Simulation summary

We ran r2SCAN+rVV10 on C16H14O2S (#2) and found that its EFG V_zz (S) is -22.4 ×10²¹ V/m², its asymmetry parameter η of the S EFG tensor is 0.81, its S quadrupolar coupling constant C_Q (absolute value) is 37.6 MHz and its maximum sulfur nuclear quadrupole resonance (NQR) frequency is 20.8 MHz.
When Sr3Rh4Zn2 (#12) is calculated with r²SCAN, the saturation magnetic polarisation J_s is 0.021 T and the spin polarisation at the Fermi level is -37 %.
We ran r2SCAN+U on Sr2LaMoO6 (#14) and found that its elastic constant C46 is 10.8 GPa.
We ran r2SCAN+U on Rb2LiVCl6 (#12) and found that its K/G is 2.17, its longitudinal speed of sound is 3.51 km s⁻¹, its transverse wave speed c_T is 1.87 km s⁻¹, its average acoustic velocity is 2.09 km s⁻¹, its Debye temperature (Θ_D) is 213 K and its minimum lattice thermal conductivity is 0.47 W/m·K.
We ran r²SCAN on ScZr2Cu2 (#127) and found that its Zr quadrupolar coupling constant C_Q (absolute value) is 16.2 MHz, its maximum zirconium nuclear quadrupole resonance (NQR) frequency is 4.86 MHz, its EFG V_zz (Cu) is 4.18 ×10²¹ V/m², its asymmetry parameter η of the Cu EFG tensor is 0.63, its Cu quadrupolar coupling constant C_Q (absolute value) is 22.2 MHz and its maximum copper nuclear quadrupole resonance (NQR) frequency is 11.8 MHz.
When AgTeSe2 (I4mm) is calculated with r²SCAN, the bare conduction-electron plasma energy E_p is 5.95 eV, the lowest unscreened intraband plasma energy over electric-field directions is 0.49 eV, the lowest volume plasmon energy E_p is 16.50 eV, the localised surface plasmon Q factor (−ε_1/ε_2) for 633 nm light is 0.03, the solar absorptivity of the opaque material is 25 % and the light transmittance τ_v of a 10 nm layer is 17 %.
We ran r²SCAN on Sc3ZrSn2 (P-4m2) and found that its product of resistivity and electron mean free path along the least favourable axis is 79.3 ×10⁻¹⁶ Ω m².
When Hf3Al3N (#227) is calculated with r²SCAN, the imaginary part of the interband dielectric function at 3 eV is 15 and the imaginary part of the interband dielectric function at 5 eV is 11.
We ran r²SCAN on Sc3AlSi2 (#71) and found that its absorption cross section per unit volume of a small sphere in water from 400 to 700 nm is 15 μm²/μm³ and its absorption cross section per unit volume of a small sphere in water from 700 to 1350 nm is 5.6 μm²/μm³.
When TiCu4 (I4/m) is calculated with r²SCAN (remark: metallic, and in good metals electrons carry most of the heat), the Wiedemann–Franz estimate of κ_e at T = 300 K is 38 W/m·K, the K/G is 2.86, the longitudinal speed of sound is 5.37 km s⁻¹, the transverse wave speed c_T is 2.62 km s⁻¹, the average acoustic velocity is 2.94 km s⁻¹, the Debye temperature (Θ_D) is 379 K and the minimum lattice thermal conductivity is 1.1 W/m·K.
We ran r2SCAN+rVV10 on La3MgO (#221) and found that its CIE L* is 86, its CIELAB red-green coordinate a* is -2, its yellowness (b*) is 5 and its CIELAB chroma is 6.
We ran r²SCAN on GeRuS (#31) and found that its nearest-neighbour bond length d(Ru–S) is 2.32 Å and its nearest-neighbour bond length d(Ge–Ru) is 2.38 Å.
We ran r²SCAN on FeZn15 (#187) and found that its average volume per atom is 13.8 Å³/atom.
We ran r²SCAN on Mg7In4Sn (#164) and found that its dip position in the reflection spectrum is 530 nm and its reflectance at the dip is 79 %.
When PtGa5 (I4/mcm) is calculated with r²SCAN, the imaginary part of the interband dielectric function at 0.5 eV is 18, the imaginary part of the interband dielectric function at 0.75 eV is 30, the imaginary part of the interband dielectric function at 1 eV is 30, the imaginary part of the interband dielectric function at 1.25 eV is 50, the imaginary part of the interband dielectric function at 1.5 eV is 45 and the imaginary part of the interband dielectric function at 2 eV is 42.
We ran r2SCAN+rVV10 on K3Na3CdBr8 (#166) and found that its nearest-neighbour bond length d(Cd–Br) is 2.81 Å, its nearest-neighbour bond length d(Na–Br) is 2.97 Å and its nearest-neighbour bond length d(K–Br) is 3.22 Å.
When ScZr3Pt2 (#26) is calculated with r²SCAN, the nearest-neighbour bond length d(Zr–Pt) is 2.68 Å and the nearest-neighbour bond length d(Sc–Pt) is 2.73 Å.
We ran r2SCAN+rVV10 on Sr8AsP3Br4 (#166) and found that its As 4s electron count per atom (filled states) is 1.8, its centroid of the occupied As 4s PDOS (E_VBM = 0) is -8.69 eV, its As 4p electron count per atom (filled states) is 5.0, its centroid of the occupied As 4p PDOS (E_VBM = 0) is -0.54 eV, its P 3p electron count per atom (filled states) is 5.0 and its centroid of the occupied P 3p PDOS (E_VBM = 0) is -0.62 eV.
We ran HSE06 on Na2Sc2TeS6 (#12) and found that its calculated electronic band gap is 2.79 eV.
When PdPt3Zn7 (#63) is calculated with r²SCAN, the average volume per atom is 14.8 Å³/atom.
When C28H24N6NiO4S4 (P-1) is calculated with r2SCAN+rVV10, the DOS effective mass m_d* of the conduction band is 7.1 m₀, the effective density of states at the conduction band edge at 300 K is 4.7e+20 cm⁻³, the energy offset of the second conduction band from the first is 0.02 eV, the effective mass of holes is 7.1 m₀, the density of states effective mass of holes is 9.0 m₀ and the VB effective density of states at 300 K is 6.7e+20 cm⁻³.
We ran r2SCAN+rVV10 on Sr2GeAsP (#11) and found that its imaginary part of the interband dielectric function at 0.5 eV is 17, its imaginary part of the interband dielectric function at 0.75 eV is 21, its imaginary part of the interband dielectric function at 1 eV is 10, its imaginary part of the interband dielectric function at 1.25 eV is 4.7, its imaginary part of the interband dielectric function at 1.5 eV is 3.7 and its imaginary part of the interband dielectric function at 2 eV is 4.7.
When (NH4)2PtCl6 (#225) is calculated with r2SCAN+rVV10, the bandgap pressure coefficient α_P is -76.7 meV/GPa, the calculated volumetric deformation potential of the energy gap is 1.79 eV, the calculated direct-gap volume deformation potential a_V is 1.79 eV and the bulk modulus of elasticity is 23.3 GPa.
We ran r²SCAN on YHf2Zn9 (R-3m) and found that its Y-4d N(E_F) per eV per Y atom is 0.94, its Hf-5d N(E_F) per eV per Hf atom is 1.32 and its Zn-3d N(E_F) per eV per Zn atom is 0.014.